G0W0 with the Bethe-Salpeter equation (from r2SCAN) run on InOCl (Pmmn, no. 59) finished: lowest direct excitonic transition energy from G₀W₀ and the Bethe–Salpeter equation = 4.20 eV, calculated electron–hole binding energy counted in the optical gap E_opt = 0.41 eV